Calculated properties

compound, space group, functional, result
SrZn6, Pnma, DFT-r2SCAN, density of electronic states at ε_F 0.27 per eV per atom
YMgAl, #189, DFT-r2SCAN, worst-axis ρ_0λ 101 ×10⁻¹⁶ Ω m²
Nb6PtCu, #200, DFT-r2SCAN, minimum Nb–Nb interatomic distance 2.56 Å; first-neighbor distance r(Nb–Pt) 2.87 Å; first-neighbor distance r(Nb–Cu) 2.88 Å
Er6Cu16Al7, Fm-3m, DFT-r2SCAN, imaginary dielectric function ε_2 (interband only) at 0.5 eV 120; imaginary dielectric function ε_2 (interband only) at 0.75 eV 78; imaginary dielectric function ε_2 (interband only) at 1 eV 55; imaginary dielectric function ε_2 (interband only) at 1.25 eV 38; imaginary dielectric function ε_2 (interband only) at 1.5 eV 24; imaginary dielectric function ε_2 (interband only) at 2 eV 14
Co2Pd9Au, P4/mmm, DFT-r2SCAN, "plasma frequency ω_p 5.56 eV; root mean square (RMS) electron velocity on the Fermi surface 4.38 ×10⁵ m/s; resistivity–mean free path product (ρλ) 9.01 ×10⁻¹⁶ Ω m²; ħω_p,min 4.94 eV; highest plasma frequency ω_p in any direction 5.84 eV; resistivity scaling figure of merit ρλ for the best axis 7.83 ×10⁻¹⁶ Ω m²"
Sc4BiSbSe2, P2/m, DFT-r2SCAN, "plasma frequency ω_p 3.63 eV; root mean square (RMS) electron velocity on the Fermi surface 4.80 ×10⁵ m/s; resistivity–mean free path product (ρλ) 18.8 ×10⁻¹⁶ Ω m²; ħω_p,min 3.23 eV; highest plasma frequency ω_p in any direction 3.83 eV; resistivity scaling figure of merit ρλ for the best axis 17.0 ×10⁻¹⁶ Ω m²"
Fe-langasite Sr3Fe3SbSi2O14, -, r2SCAN+U, elastic constant C11 133 GPa; elastic constant C12 81.2 GPa; elastic constant C13 76.4 GPa; elastic constant C33 196 GPa; elastic constant C44 41.7 GPa; elastic constant C14 -8.8 GPa
SrCu3O4, #123, DFT-r2SCAN, "volume dependence of the magnetic moment, ∂ln m/∂ln V 0.03; B 71.2 GPa"
alpha-trilithium antimonide, -, DFT-r2SCAN, E(VB) − E(VB−1) 0.00 eV
CaCo4O8, C2/m, r2SCAN+U, elastic constant C46 17.6 GPa
In2Se2S, #109, r2SCAN+rVV10 shifted to the HSE06 gap, long-wavelength limit of the optical refractive index n_∞ 2.28; high-frequency dielectric constant 5.21; optical constant n at 589 nm 2.45; long-wavelength Δn 0.020; birefringence Δn at 589 nm 0.018; lowest photon energy with direct absorption coefficient α_dir ≥ 1 μm⁻¹ 2.39 eV
Ba2Ag3AuIn4, #115, DFT-r2SCAN, imaginary dielectric function ε_2 (interband only) at 3 eV 5.0; imaginary dielectric function ε_2 (interband only) at 5 eV 5.2
C20H8F10O4, #2, DFT-HSE06, computed VBM–CBM gap 3.25 eV
Zr2TaIn, #123, DFT-r2SCAN, average interband ε₂ between 800 and 2500 nm 26
Nb5In2, #12, DFT-r2SCAN, "plasma frequency ω_p 2.77 eV; root mean square (RMS) electron velocity on the Fermi surface 2.46 ×10⁵ m/s; resistivity–mean free path product (ρλ) 17.2 ×10⁻¹⁶ Ω m²; ħω_p,min 2.25 eV; highest plasma frequency ω_p in any direction 3.30 eV; resistivity scaling figure of merit ρλ for the best axis 12.8 ×10⁻¹⁶ Ω m²"
SrPd3O6, #65, DFT-r2SCAN, interband absorption edge 0.53 eV; solar absorptance of an opaque sample 59 %; daylight transmission at 10 nm thickness 33 %; width of the hyperbolic region 0.00 eV; average interband ε₂ between 800 and 2500 nm 6.6